Simulation summary

Crystal, Symmetry, System, Functional, Barrier for electrons from silicon by HSE06 at the most stable face [eV], Barrier for holes from silicon by HSE06 at the most stable face [eV], Limiting barrier from silicon by HSE06 [eV]
(11-20)-oriented CdGaSbSe surface, No. 160, against: Si, "band alignment (HSE06, as a correction to r2SCAN+rVV10)", 0.16, -0.33, -0.33